r2SCAN+D3(BJ)-ATM+SOC run on Ti3Nb2W2N7 in P3m1, trigonal finished: E_form = -1.28 eV atom⁻¹
GGA-PBEsol run on Nb4Ru4C3N in I4mm finished: E_form = -0.43 eV atom⁻¹